Simulation summary

| compound | case | method | remark | result |
|---|---|---|---|---|
| Ge(100)-(2×1):Br with one Br per dimer atom | etch step Br2(g) → Br (on a further Ge) + Br (on the site's neighbour Ge and the site's own Ge), with the surface's Ge-Ge (the named bond) parted (the first reaction of Br2 near the Ge-Ge back bond of (*Ge)2(*GeBr)GeBr), computational cell spanning 1.28 nm² in the surface plane | transition-state theory on RPBE//r2SCAN+rVV10 | r2SCAN+rVV10 missed its lab check on barriers; a higher saddle may lie on the way; another bond may react more easily | decadic logarithm of the barrier-crossing frequency per vacant site in s⁻¹ from the gas at 1 Torr and 25 °C -35.9; decadic logarithm of the barrier-crossing frequency per vacant site in s⁻¹ from the gas at 1 Torr and 250 °C -19.6; decadic logarithm of the barrier-crossing frequency per vacant site in s⁻¹ from the gas at 1 Torr and 600 °C -10.8 |
| diamond(110) that is otherwise H-covered | reaction C2H2(g) → C2H2* (addition to dangling bonds; one C atom bonds to the bare site) at a bare C atom, adsorbate on an adjacent C: H, cell area: 1.07 nm² | transition-state theory on RPBE//r2SCAN+rVV10 | r2SCAN+rVV10 missed its lab check on barriers | log10 of the number of barrier crossings per second per free site from the gas at 1 Torr and 700 °C -1.6; log10 of the number of barrier crossings per second per free site from the gas at 1 Torr and 900 °C -0.8; log10 of the number of barrier crossings per second per free site from the gas at 1 Torr and 1100 °C -0.2 |